Relaxed structures from a DFT study of these cases:
- an O vacancy with added H near the interface of monoclinic HfO2(001) on amorphous SiO2
- an O vacancy near the interface of monoclinic HfO2(001) on amorphous SiO2

They can include metastable forms and reference structures, such as a clean host or a free molecule. Learned potentials proposed many of the starting structures, and made any amorphous part.

A periodic cell (HHf50O177Si39, charge +3), relaxed in r2SCAN:
267
Lattice="11.4649 0 0 0.1224 11.5557 0 0 0 26.6217" pbc="T T T"
O 0.538 4.068 0.036
O 10.486 1.828 0.088
O 2.901 8.63 0.103
O 7.945 8.844 0.117
O 3.446 11.305 0.092
O 1.19 6.721 0.2
O 6.12 4.143 0.278
O 2.78 2.281 0.496
O 0.599 9.3 0.518
O 7.455 0.247 0.61
O 9.662 5.277 0.556
O 5.489 6.989 0.746
Hf 5.682 11.394 0.652
Hf 3.576 6.766 0.915
Hf 10.003 9.009 0.966
Hf 0.778 2.226 1.199
Hf 7.735 4.495 1.204
Hf 9.123 0.787 1.383
Hf 4.705 3.176 1.352
Hf 2.409 10.09 1.547
Hf 0.14 5.574 1.566
O 3.599 4.892 1.745
Hf 6.832 7.995 1.67
O 1.192 0.308 1.782
O 8.293 2.691 1.795
O 5.843 9.725 1.886
O 10.645 7.353 2.01
O 5.468 1.448 2.354
O 10.13 10.691 2.407
O 0.911 3.765 2.529
O 7.753 6.161 2.455
O 3.29 8.344 2.577
O 10.81 1.745 2.73
O 8.619 8.668 2.728
O 6.288 4.03 2.801
O 1.662 6.267 2.835
O 3.847 10.959 2.792
O 3.529 2.84 3.219
O 10.335 5.114 3.239
O 8.136 0.555 3.279
O 1.238 9.726 3.276
O 5.893 7.579 3.496
Hf 7.133 2.292 3.646
Hf 0.329 11.548 3.635
Hf 2.621 4.613 3.67
Hf 9.501 6.96 3.692
Hf 4.833 9.34 3.734
Hf 3.969 1.05 4.006
Hf 10.857 3.348 4.124
Hf 6.32 5.685 4.14
Hf 1.77 7.927 4.112
Hf 8.67 10.304 4.083
O 1.932 0.768 4.421
O 8.848 3.031 4.501
O 4.319 5.397 4.468
O 6.658 10.028 4.459
O 11.225 7.549 4.588
O 5.859 1.306 5.032
O 1.3 3.626 5.092
O 8.215 5.922 5.113
O 10.549 10.535 5.076
O 3.642 8.236 5.168
O 11.136 1.457 5.336
O 6.586 3.775 5.364
O 2.058 6.072 5.42
O 8.945 8.385 5.385
O 4.368 10.708 5.363
O 3.586 2.041 5.897
O 1.362 8.983 5.931
O 8.28 11.308 5.937
O 10.491 4.388 5.954
O 5.959 6.59 6.055
Hf 1.587 1.728 6.254
Hf 8.475 4.054 6.3
Hf 3.933 6.359 6.343
Hf 10.851 8.631 6.326
Hf 6.283 10.963 6.269
Hf 9.904 0.414 6.702
Hf 5.312 2.74 6.675
Hf 0.766 5.063 6.74
Hf 3.107 9.646 6.731
Hf 7.697 7.355 6.759
O 8.984 2.239 7.147
O 4.34 4.516 7.116
O 6.716 9.133 7.114
O 2.141 11.441 7.082
O 11.327 6.869 7.258
O 6.211 1.05 7.666
O 1.629 3.367 7.698
O 10.886 10.274 7.713
O 8.577 5.665 7.766
O 4.005 7.956 7.781
O 0.097 1.286 7.94
O 7.009 3.63 7.958
O 2.437 5.928 8.042
O 4.78 10.516 7.957
O 9.349 8.212 8.063
O 4.252 2.406 8.527
O 1.986 9.272 8.532
O 8.832 0.079 8.556
O 11.122 4.712 8.616
O 6.663 7.051 8.682
Hf 7.892 1.87 8.87
Hf 3.306 4.195 8.915
Hf 5.681 8.818 8.928
Hf 1.07 11.085 8.861
Hf 10.231 6.521 9.019
Hf 4.72 0.589 9.26
Hf 0.107 2.89 9.308
Hf 7.093 5.205 9.354
Hf 2.517 7.533 9.408
Hf 9.395 9.841 9.389
O 2.707 0.186 9.708
O 5.087 4.92 9.783
O 7.408 9.542 9.763
O 9.602 2.428 9.905
O 0.534 7.083 9.981
O 6.591 0.823 10.268
O 1.976 3.13 10.267
O 8.941 5.415 10.402
O 4.403 7.754 10.402
O 11.294 10.076 10.364
O 0.392 1 10.495
O 7.296 3.322 10.5
O 2.822 5.55 10.626
O 5.132 10.209 10.576
O 9.707 7.916 10.764
O 4.307 1.618 11.044
O 2.122 8.858 11.152
O 8.991 10.959 11.203
O 11.22 3.858 11.251
Hf 2.294 1.297 11.374
Hf 9.17 3.688 11.529
O 6.716 6.152 11.477
Hf 4.732 5.883 11.559
Hf 7.057 10.453 11.623
Hf 0.17 8.207 11.678
Hf 6.122 2.198 11.77
Hf 10.633 0.062 11.87
Hf 3.874 9.361 11.925
Hf 1.501 4.58 11.992
Hf 8.427 7.017 12.263
O 5.057 3.904 12.422
O 7.556 8.766 12.42
O 3.036 11.184 12.474
O 1.517 6.812 12.564
O 2.535 2.903 12.779
O 7.143 0.641 12.927
O 10.9 9.829 12.92
O 0.869 0.587 12.986
O 9.673 1.501 12.971
O 7.684 3.029 12.99
O 9.329 5.012 13.047
O 4.065 7.576 12.974
O 10.527 7.12 13.205
O 5.397 10.49 13.167
O 3.301 5.246 13.28
O 4.82 1.719 13.532
Si 3.961 3.281 13.488
Si 2.772 6.757 13.587
Si 8.222 1.657 13.675
O 0.451 4.778 13.668
H 10.329 9.582 13.662
Si 10.574 5.601 13.916
O 1.986 9.51 13.943
Si 2.013 11.198 13.854
Si 4.996 0.185 14.16
O 8.076 6.929 14.316
O 3.608 11.424 14.83
O 3.83 3.464 15.049
O 2.399 7.244 15.087
O 8.079 1.616 15.285
Si 1.803 8.72 15.386
O 9.079 9.201 15.421
O 1.398 11.543 15.418
O 5.883 0.287 15.491
O 10.297 5.404 15.529
Si 8.249 7.775 15.609
O 0.228 8.676 15.73
Si 6.771 1.409 16.267
Si 2.733 11.155 16.263
O 5.964 2.81 16.434
Si 4.562 3.634 16.463
Si 10.307 8.925 16.471
O 2.642 9.547 16.51
O 7.014 7.738 16.583
O 4.721 5.224 16.67
O 9.583 7.385 16.832
Si 10.464 5.9 17.041
O 0.444 6.481 17.417
O 3.245 0.411 17.451
O 3.503 3.061 17.526
O 4.704 7.734 17.633
O 7.12 0.829 17.725
O 10.381 9.95 17.654
O 6.415 9.912 17.791
Si 4.335 6.173 17.926
Si 6.197 8.329 17.857
O 10.002 4.928 18.255
O 2.798 6.058 18.336
Si 3.044 1.771 18.355
O 1.478 1.818 18.674
Si 7.021 11.104 18.716
Si 1.314 6.382 18.803
O 5.249 5.63 19.132
Si 10.084 10.562 19.153
O 10.769 0.386 19.266
O 6.739 7.781 19.281
O 8.486 10.731 19.315
O 1.193 7.793 19.547
O 4.01 1.688 19.612
Si 10.717 4.452 19.713
O 0.692 5.197 19.699
Si 0.342 1.513 19.792
O 10.933 2.867 19.869
O 5.91 11.308 19.862
Si 6.255 6.45 20.088
O 10.703 9.476 20.168
O 7.521 5.524 20.378
O 1.819 10.148 20.448
Si 0.729 8.944 20.565
Si 4.82 0.776 20.67
O 9.875 4.891 21.009
O 1.115 1.024 21.146
O 5.876 1.707 21.441
O 3.64 0.058 21.547
O 5.457 6.796 21.454
Si 8.395 5.014 21.639
Si 2.161 11.284 21.579
O 5.254 4.178 21.929
O 7.78 3.579 22.145
O 0.66 8.43 22.089
Si 6.27 2.983 22.342
Si 5.04 5.667 22.545
O 8.348 6.156 22.8
O 1.675 10.656 23.011
O 3.545 5.793 23.071
Si 0.771 9.335 23.432
O 6.003 5.783 23.84
O 6.042 2.442 23.858
O 10.776 9.77 23.944
Si 7.381 6.561 24.058
O 10.134 0.669 24.311
O 1.684 4.706 24.34
O 7.099 8.125 24.289
O 11.251 2.958 24.394
Si 3.208 5.155 24.533
O 8.282 10.379 24.486
O 3.519 1.392 24.567
O 1.381 8.425 24.611
O 10.665 5.461 24.757
Si 9.81 10.737 24.791
Si 4.795 2.4 24.867
O 4.115 3.855 24.898
Si 0.319 4.342 25.048
Si 11.089 1.588 25.189
Si 7.274 9.395 25.295
O 8.101 5.987 25.405
O 1.119 1.043 25.674
O 3.473 6.201 25.683
O 5.939 10.181 25.707
Si 9.673 6.184 25.801
Si 2.755 1.068 25.963
O 10.132 7.696 26.014
Si 1.4 8.208 26.202
O 5.211 1.806 26.343
O 9.98 10.749 26.413

A periodic cell (HHf50O177Si39, charge +2, net moment 1 μB), relaxed in r2SCAN:
267
Lattice="11.4649 0 0 0.1224 11.5557 0 0 0 26.6217" pbc="T T T"
O 0.551 4.085 0.046
O 10.494 1.85 0.106
O 2.897 8.637 0.095
O 7.958 8.852 0.124
O 3.458 11.322 0.096
O 1.172 6.743 0.195
O 6.16 4.156 0.297
O 2.798 2.299 0.508
O 9.673 5.303 0.547
O 0.608 9.323 0.506
O 7.465 0.272 0.61
Hf 5.698 11.41 0.662
O 5.474 7.023 0.765
Hf 3.564 6.783 0.959
Hf 10.018 9.024 0.975
Hf 0.793 2.241 1.21
Hf 7.77 4.501 1.229
Hf 9.136 0.793 1.394
Hf 4.734 3.187 1.358
Hf 2.423 10.101 1.546
Hf 0.153 5.592 1.572
Hf 6.843 8.002 1.676
O 1.21 0.322 1.785
O 8.322 2.698 1.816
O 3.637 4.896 1.766
O 5.881 9.748 1.908
O 10.66 7.367 2.018
O 5.489 1.459 2.357
O 10.148 10.702 2.413
O 0.933 3.783 2.539
O 7.77 6.175 2.463
O 3.312 8.37 2.58
O 10.831 1.758 2.737
O 8.636 8.678 2.742
O 6.317 4.036 2.822
O 1.708 6.286 2.813
O 3.868 10.971 2.799
O 3.555 2.848 3.232
O 10.35 5.124 3.24
O 8.145 0.557 3.284
O 1.253 9.736 3.27
O 5.905 7.585 3.5
Hf 0.228 0.005 3.642
Hf 7.157 2.301 3.671
Hf 2.649 4.622 3.679
Hf 9.521 6.975 3.709
Hf 4.861 9.357 3.747
Hf 3.995 1.06 4.023
Hf 10.88 3.359 4.137
Hf 1.794 7.942 4.118
Hf 8.691 10.312 4.097
Hf 6.345 5.697 4.158
O 1.959 0.778 4.425
O 8.874 3.032 4.518
O 4.347 5.397 4.485
O 6.686 10.011 4.496
O 11.253 7.556 4.588
O 5.886 1.313 5.046
O 1.327 3.634 5.098
O 8.24 5.928 5.122
O 10.569 10.547 5.068
O 3.67 8.244 5.172
O 11.16 1.463 5.328
O 6.615 3.779 5.391
O 2.084 6.082 5.412
O 8.978 8.39 5.406
O 4.405 10.717 5.379
O 3.617 2.051 5.917
O 1.392 8.998 5.922
O 8.304 11.327 5.939
O 10.52 4.394 5.962
O 5.984 6.618 6.061
Hf 1.611 1.74 6.26
Hf 8.504 4.057 6.327
Hf 10.885 8.636 6.341
Hf 6.316 10.961 6.305
Hf 3.958 6.364 6.358
Hf 9.933 0.419 6.707
Hf 5.345 2.737 6.707
Hf 3.142 9.647 6.742
Hf 0.797 5.079 6.753
Hf 7.724 7.36 6.788
O 4.387 4.523 7.133
O 2.191 11.454 7.075
O 9.018 2.244 7.174
O 6.79 9.16 7.185
O 11.353 6.878 7.264
O 6.244 1.048 7.687
O 1.668 3.377 7.706
O 10.912 10.287 7.681
O 8.604 5.67 7.77
O 4.046 7.961 7.789
O 0.128 1.301 7.906
O 7.048 3.628 7.987
O 2.469 5.935 8.026
O 4.818 10.508 7.988
O 9.382 8.207 8.095
O 2.011 9.277 8.506
O 8.839 0.059 8.568
O 4.305 2.41 8.579
O 11.16 4.731 8.62
O 6.687 7.042 8.69
Hf 1.115 11.095 8.843
Hf 7.925 1.865 8.902
Hf 3.353 4.209 8.931
Hf 5.705 8.81 8.984
Hf 10.269 6.532 9.063
Hf 4.743 0.572 9.31
Hf 0.16 2.906 9.305
Hf 7.141 5.208 9.379
Hf 2.542 7.545 9.423
Hf 9.407 9.832 9.412
O 2.748 0.177 9.732
O 5.14 4.914 9.81
O 9.659 2.378 9.937
O 7.44 9.445 9.911
O 0.553 7.134 9.985
O 6.637 0.803 10.294
O 2.034 3.137 10.277
O 11.286 10.121 10.287
O 0.473 1.023 10.398
O 8.981 5.403 10.396
O 4.43 7.739 10.411
O 7.357 3.302 10.53
O 2.855 5.568 10.588
O 5.163 10.187 10.622
O 9.747 7.941 10.825
O 4.354 1.534 11.132
O 2.154 8.865 11.096
O 11.27 3.855 11.233
O 9.039 10.93 11.254
Hf 2.319 1.314 11.428
O 6.752 6.24 11.514
Hf 9.232 3.67 11.572
Hf 4.758 5.899 11.575
Hf 10.669 0.211 11.747
Hf 0.205 8.279 11.709
Hf 7.112 10.444 11.712
Hf 6.175 2.183 11.804
Hf 1.565 4.588 11.987
Hf 3.854 9.391 11.986
O 5.093 3.882 12.399
Hf 8.459 7.027 12.366
O 1.53 6.832 12.503
O 2.81 11.091 12.507
O 7.821 8.905 12.729
O 2.61 2.927 12.803
O 7.253 0.682 12.924
O 0.817 0.86 12.887
O 9.688 1.688 12.863
O 11.507 10.162 12.858
O 9.417 5.069 13.021
O 4.088 7.604 12.991
O 7.669 3.106 13.051
O 5.398 10.561 13.139
O 3.332 5.302 13.19
O 10.557 7.196 13.252
Si 4.051 3.233 13.502
Si 1.439 10.911 13.523
O 4.858 1.701 13.619
O 0.507 4.814 13.633
Si 2.768 6.782 13.559
Si 8.28 1.742 13.685
Si 10.65 5.655 13.935
O 2.075 9.289 13.881
Si 5.026 0.156 14.268
O 7.987 6.776 14.356
H 8.608 9.167 14.351
O 4.02 3.675 15.007
O 2.324 7.097 15.089
O 1.329 11.342 15.137
O 3.831 11.323 15.072
O 8.222 1.675 15.304
Si 1.728 8.59 15.335
O 8.917 8.984 15.292
O 6.148 0.237 15.413
O 10.416 5.427 15.522
O 0.119 8.639 15.584
Si 8.113 7.472 15.765
Si 10.415 9.747 15.817
Si 2.63 11.032 16.088
Si 6.901 1.383 16.268
O 6.016 2.733 16.449
O 6.724 7.855 16.421
Si 4.629 3.586 16.486
O 2.494 9.448 16.47
O 4.832 5.122 16.916
O 9.034 6.926 16.969
Si 10.262 5.855 17.075
O 3.468 2.881 17.34
O 2.716 0.311 17.412
O 10.203 10.072 17.36
O 0.127 6.619 17.584
O 4.524 7.701 17.646
O 7.214 0.769 17.723
Si 6.018 8.333 17.799
O 6.272 9.921 17.831
Si 4.166 6.144 17.988
O 2.584 5.935 18.089
Si 2.894 1.688 18.244
O 9.97 4.68 18.177
Si 7.044 11.05 18.717
O 1.415 2.022 18.756
Si 1.182 6.308 18.782
Si 10.103 10.501 18.94
O 10.801 0.319 19.147
O 6.606 7.742 19.194
O 8.514 10.609 19.261
O 3.978 1.482 19.393
O 4.877 5.76 19.38
Si 10.631 4.337 19.665
O 0.613 5.072 19.656
O 1.35 7.62 19.687
Si 0.281 1.482 19.78
O 10.802 9.345 19.823
O 6.02 11.324 19.932
O 10.785 2.761 19.98
Si 6.104 6.504 20.118
O 7.348 5.517 20.322
O 1.846 10.07 20.423
Si 0.748 8.871 20.487
Si 4.785 0.757 20.582
O 9.754 4.901 20.899
O 1.062 0.933 21.109
O 5.7 1.836 21.337
O 3.621 0.049 21.492
Si 8.289 5.023 21.545
Si 2.152 11.229 21.531
O 5.498 6.918 21.569
O 5.198 4.281 21.979
O 0.512 8.485 22.043
O 7.7 3.584 22.074
Si 6.18 3.031 22.292
Si 5.03 5.765 22.612
O 8.28 6.154 22.726
O 1.688 10.621 22.982
O 3.534 5.891 23.139
Si 0.738 9.338 23.402
O 6.004 2.425 23.795
O 5.988 5.833 23.915
Si 7.393 6.585 24.031
O 10.774 9.803 23.971
O 10.132 0.699 24.331
O 1.709 4.673 24.346
O 7.142 8.155 24.274
O 11.238 2.984 24.411
O 8.279 10.42 24.511
O 3.51 1.411 24.572
Si 3.217 5.168 24.563
O 1.358 8.421 24.583
O 10.711 5.502 24.76
Si 9.809 10.768 24.811
Si 4.797 2.407 24.852
O 4.144 3.874 24.899
Si 0.336 4.357 25.056
Si 11.091 1.614 25.205
Si 7.287 9.408 25.302
O 8.146 6.01 25.357
O 1.124 1.072 25.689
O 3.452 6.179 25.746
O 5.946 10.18 25.727
Si 9.698 6.213 25.791
Si 2.763 1.088 25.974
O 10.146 7.726 26.016
Si 1.396 8.224 26.182
O 5.229 1.822 26.329
O 9.982 10.776 26.434

A periodic cell (HHf50O177Si39, charge +2, net moment 1 μB), relaxed in r2SCAN:
267
Lattice="11.4649 0 0 0.1224 11.5557 0 0 0 26.6217" pbc="T T T"
O 0.546 4.079 0.031
O 10.495 1.814 0.11
O 1.192 6.73 0.087
O 2.951 8.616 0.115
O 7.971 8.806 0.102
O 3.461 11.32 0.07
O 6.196 4.145 0.296
O 2.805 2.29 0.529
O 9.674 5.285 0.506
O 0.644 9.285 0.488
O 7.48 0.234 0.615
O 5.418 7.005 0.734
Hf 5.708 11.395 0.673
Hf 10.026 9.001 0.975
Hf 3.548 6.808 1.141
Hf 0.796 2.211 1.207
Hf 7.799 4.465 1.237
Hf 9.146 0.763 1.405
Hf 4.768 3.173 1.378
Hf 0.124 5.533 1.587
Hf 6.837 7.963 1.65
Hf 2.445 10.112 1.553
O 1.216 0.298 1.769
O 8.341 2.662 1.815
O 3.683 4.883 1.776
O 5.891 9.713 1.889
O 10.7 7.336 1.995
O 5.505 1.434 2.356
O 7.772 6.155 2.438
O 10.163 10.665 2.406
O 0.939 3.768 2.528
O 3.327 8.356 2.593
O 10.847 1.731 2.733
O 1.752 6.281 2.737
O 8.641 8.643 2.713
O 6.335 4.005 2.818
O 3.896 10.954 2.779
O 3.58 2.841 3.239
O 10.348 5.094 3.202
O 8.169 0.535 3.29
O 1.275 9.724 3.26
O 5.901 7.557 3.469
Hf 7.176 2.278 3.686
Hf 2.657 4.598 3.688
Hf 9.521 6.962 3.706
Hf 0.36 11.545 3.656
Hf 4.891 9.349 3.759
Hf 4.007 1.045 4.034
Hf 1.79 7.93 4.138
Hf 8.704 10.285 4.104
Hf 10.889 3.325 4.154
Hf 6.353 5.67 4.163
O 1.969 0.769 4.404
O 8.887 3.021 4.509
O 4.351 5.392 4.464
O 6.698 10.002 4.474
O 11.257 7.533 4.568
O 5.901 1.302 5.04
O 1.339 3.622 5.083
O 8.253 5.922 5.095
O 10.583 10.537 5.057
O 3.679 8.241 5.161
O 11.171 1.455 5.32
O 6.629 3.772 5.379
O 2.086 6.073 5.377
O 8.987 8.378 5.379
O 4.416 10.714 5.36
O 3.629 2.027 5.911
O 10.528 4.388 5.942
O 1.394 8.975 5.91
O 8.315 11.291 5.94
O 5.991 6.589 6.048
Hf 1.621 1.728 6.271
Hf 8.509 4.05 6.337
Hf 6.319 10.953 6.312
Hf 3.96 6.357 6.36
Hf 10.882 8.626 6.35
Hf 9.935 0.413 6.722
Hf 5.354 2.732 6.715
Hf 3.147 9.641 6.748
Hf 0.801 5.074 6.76
Hf 7.724 7.354 6.79
O 2.183 11.437 7.047
O 9.017 2.237 7.149
O 4.382 4.513 7.104
O 6.758 9.133 7.129
O 11.36 6.874 7.248
O 6.251 1.034 7.673
O 1.672 3.365 7.684
O 8.608 5.661 7.748
O 10.918 10.272 7.665
O 4.048 7.948 7.774
O 0.136 1.292 7.895
O 7.051 3.622 7.973
O 2.473 5.927 8.004
O 4.813 10.506 7.962
O 9.383 8.203 8.068
O 2.022 9.275 8.496
O 8.882 0.08 8.576
O 4.317 2.415 8.562
O 11.177 4.734 8.599
O 6.716 7.057 8.688
Hf 7.931 1.871 8.91
Hf 3.359 4.211 8.931
Hf 1.112 11.092 8.851
Hf 5.704 8.815 8.98
Hf 10.271 6.533 9.074
Hf 4.738 0.571 9.308
Hf 0.156 2.906 9.307
Hf 7.152 5.211 9.396
Hf 2.555 7.544 9.437
Hf 9.407 9.82 9.42
O 2.735 0.209 9.694
O 5.14 4.922 9.775
O 7.414 9.567 9.786
O 9.658 2.404 9.904
O 0.563 7.118 9.977
O 6.633 0.827 10.276
O 2.037 3.147 10.253
O 11.301 10.126 10.269
O 0.458 1.027 10.396
O 9.02 5.38 10.355
O 4.459 7.739 10.395
O 7.36 3.307 10.517
O 2.867 5.578 10.578
O 5.128 10.208 10.596
O 9.745 7.963 10.793
O 4.347 1.543 11.111
O 2.176 8.845 11.085
O 11.276 3.849 11.22
O 9.045 10.866 11.283
Hf 2.312 1.328 11.424
O 6.782 6.132 11.482
Hf 9.233 3.679 11.578
Hf 4.78 5.9 11.568
Hf 0.203 8.267 11.709
Hf 7.063 10.48 11.669
Hf 10.673 0.184 11.76
Hf 6.163 2.204 11.804
Hf 1.558 4.6 11.979
Hf 3.866 9.388 12.012
O 5.09 3.908 12.381
Hf 8.41 7.056 12.435
O 1.547 6.829 12.51
O 7.481 8.777 12.454
O 2.814 11.104 12.458
O 9.676 1.686 12.832
O 2.605 2.941 12.783
O 11.571 10.133 12.817
O 7.242 0.696 12.903
O 0.817 0.857 12.878
O 7.662 3.111 13.033
O 9.414 5.037 13.043
O 4.112 7.566 12.965
O 5.363 10.617 13.122
O 3.336 5.277 13.197
O 10.549 7.179 13.202
Si 4.033 3.296 13.5
Si 1.47 10.907 13.506
O 4.865 1.759 13.594
O 0.505 4.816 13.614
Si 2.788 6.77 13.564
Si 8.274 1.747 13.671
Si 10.646 5.655 13.935
O 2.173 9.305 13.854
Si 5.023 0.217 14.255
O 8.015 6.873 14.375
O 3.994 3.674 15.025
H 10.277 10.778 15.011
O 2.378 7.117 15.087
O 1.347 11.341 15.103
O 3.827 11.442 15.072
O 8.219 1.719 15.287
Si 1.788 8.622 15.322
O 6.152 0.285 15.389
O 10.468 5.454 15.523
O 0.201 8.676 15.554
O 9.035 8.819 15.799
Si 8.127 7.477 15.862
Si 10.398 9.652 15.937
Si 2.633 11.072 16.073
Si 6.901 1.423 16.254
O 6.67 7.828 16.433
O 2.578 9.485 16.437
O 6.014 2.773 16.452
Si 4.614 3.607 16.503
O 4.777 5.147 16.936
O 8.761 6.519 17.026
Si 10.17 5.744 17.093
O 2.651 0.344 17.41
O 3.475 2.892 17.379
O 10.586 10.224 17.43
O 4.451 7.739 17.623
O 7.211 0.795 17.702
O 11.394 6.659 17.656
Si 5.958 8.352 17.773
O 6.234 9.944 17.821
O 2.467 5.992 17.987
Si 4.061 6.192 17.957
O 10.065 4.495 18.154
Si 2.889 1.692 18.263
Si 7.077 11.049 18.668
O 1.437 2.056 18.833
Si 1.094 6.37 18.75
Si 10.188 10.56 18.958
O 8.568 10.592 19.133
O 6.483 7.786 19.215
O 10.79 0.398 19.342
O 3.994 1.418 19.384
O 4.705 5.831 19.397
O 1.354 7.693 19.621
Si 10.655 4.339 19.689
O 0.593 5.16 19.704
Si 0.335 1.529 19.899
O 10.803 9.408 19.919
O 6.12 11.35 19.943
Si 5.966 6.543 20.109
O 10.884 2.822 20.18
O 7.2 5.532 20.301
O 1.88 10.109 20.432
Si 0.775 8.913 20.476
Si 4.837 0.737 20.569
O 9.662 4.954 20.811
O 1.172 0.98 21.196
O 5.683 1.865 21.343
O 3.707 0.012 21.512
Si 8.212 5.071 21.472
Si 2.228 11.242 21.55
O 5.4 6.932 21.594
O 5.086 4.291 22.031
O 0.6 8.473 22.033
O 7.633 3.649 22.059
Si 6.13 3.071 22.285
Si 4.984 5.785 22.652
O 8.24 6.208 22.656
O 1.75 10.627 23.001
O 3.518 5.952 23.281
Si 0.803 9.34 23.374
O 5.986 2.489 23.808
O 5.987 5.833 23.922
Si 7.388 6.602 23.983
O 10.833 9.755 23.977
O 10.157 0.645 24.322
O 1.686 4.535 24.303
O 7.107 8.162 24.255
O 11.148 2.96 24.417
O 1.458 8.431 24.55
O 8.316 10.379 24.501
O 3.509 1.484 24.582
Si 3.137 5.112 24.601
O 10.738 5.506 24.729
Si 9.847 10.713 24.799
Si 4.811 2.447 24.887
O 4.158 3.934 25.029
Si 0.296 4.312 25.037
Si 11.08 1.581 25.205
O 8.17 6.032 25.294
Si 7.295 9.396 25.289
O 1.133 1.096 25.686
O 5.966 10.181 25.726
Si 9.709 6.205 25.754
O 3.134 6.126 25.875
Si 2.773 1.103 25.974
O 10.192 7.703 26.01
Si 1.473 8.261 26.134
O 5.245 1.82 26.341
O 10.011 10.729 26.425
